Sn4C2TeSe (space group P-6m2, no. 187)
functional: PBEsol
formation energy per atom: 0.56 eV per atom

SrPb2Te3 (space group P-3m1)
functional: r2SCAN
formation energy per atom: -1.00 eV per atom

PbWS2Se2 (space group C2/m)
functional: HSE06
remark: doubtful: it includes the strain energy of another functional's geometry
formation energy per atom: -0.24 eV per atom

GaCdNi4Ti2 (space group P4/mmm, no. 123)
functional: r2SCAN
formation energy per atom: -0.24 eV per atom

Zn4PbSSe4 (space group I-4m2, no. 119)
functional: GAM
formation energy per atom: -0.48 eV per atom

Hf4SiC5 (space group R3m, no. 160)
functional: MS1
remark: doubtful: it includes the strain energy of another functional's geometry
formation energy per atom: 0.30 eV per atom

Bi2Ga2Au5Cu (space group P3m1, no. 156)
functional: r2SCAN
remark: doubtful: it includes the strain energy of another functional's geometry
formation energy per atom: 0.01 eV per atom

BaPb3O4 (space group Cmmm)
functional: PBEsol+D3(BJ)
remark: doubtful: it includes the strain energy of another functional's geometry
formation energy per atom: -1.50 eV per atom

InB5N3P3 (space group Cm)
functional: r2SCAN
formation energy per atom: -0.36 eV per atom

Sn2ZrBaO7 (space group C2, no. 5)
functional: r2SCAN
formation energy per atom: -2.49 eV per atom

RuIr3O8 (space group Immm, no. 71)
functional: TM
remark: doubtful: it includes the strain energy of another functional's geometry
formation energy per atom: -0.88 eV per atom

B2 uranium monobismuthide
functional: SevenNet-l3i5 (machine-learned potential)
formation energy per atom: 0.12 eV per atom
expt.: UBi (Fm-3m): formation enthalpy = -73.6 kJ/mol, or -0.381 eV/atom (298 K)

PtPd2Tl (space group P4/mmm)
functional: PET-OMat-S (machine-learned potential)
formation energy per atom: -0.14 eV per atom

Co2VHfB6 (space group C2/m, no. 12)
functional: PBEsol
formation energy per atom: -0.68 eV per atom

Na2CuPS4 (space group I-42m)
functional: MACE-MPA-0 (machine-learned potential)
formation energy per atom: -0.60 eV per atom

Ti3S4Te2 (space group C2/m)
functional: optB88-vdW
formation energy per atom: -1.30 eV per atom

BiBa5PO2 (space group Cm, no. 8)
functional: rMS-RPBEl
remark: doubtful: it includes the strain energy of another functional's geometry
formation energy per atom: -1.61 eV per atom

Fe6AlGaB (space group P-6), spins ferromagnetic
functional: MS-PBEl
formation energy per atom: -0.20 eV per atom

PbRb2Cl4 (space group C2/m, no. 12)
functional: HSE06
remark: doubtful: it relaxed to a cell whose proportions differ from the given one's by over 8%
formation energy per atom: -1.70 eV per atom

PdIr3Ge2 (space group P-6m2)
functional: PBEsol
formation energy per atom: -0.07 eV per atom

VHfO4 (space group C2/m, no. 12)
functional: HSE06
formation energy per atom: -3.19 eV per atom

Ga4In2PSb5 (space group P3m1, no. 156)
functional: r2SCAN
formation energy per atom: -0.18 eV per atom

ZnS (space group P3m1)
functional: LDA
remark: doubtful: it includes the strain energy of another functional's geometry
formation energy per atom: -0.81 eV per atom
expt.: ZnS (phase not stated): formation enthalpy = -206 kJ/mol (298 K)

Lu2Ba3O6 (space group I4/mmm, no. 139)
functional: vdW-DF2
remark: doubtful: it includes the strain energy of another functional's geometry
formation energy per atom: -3.49 eV per atom